First-principles data

a collision-limit estimate on PBE0-D3(BJ) run on gas-phase reaction [FeBr2]2 → 2 FeBr2 (remark: not checked against measurements; a ground state's spin is unsure) finished: log10 of an upper bound on the high-pressure rate constant in s⁻¹ (200 °C) = 2.5, log10 of an upper bound on the high-pressure rate constant in s⁻¹ (300 °C) = 5.3, log10 of an upper bound on the high-pressure rate constant in s⁻¹ (400 °C) = 7.3